DFT results

gaseous Si(SH)4⁻, doublet, anion of: tetrakis(sulfanyl)silane | ωB97X-D3(BJ) | shortest Si-S distance (center to ligand) 2.188 Å | longest Si-S distance (center to ligand) 2.325 Å | smallest S-Si-S angle 89 degrees | largest S-Si-S angle 165 degrees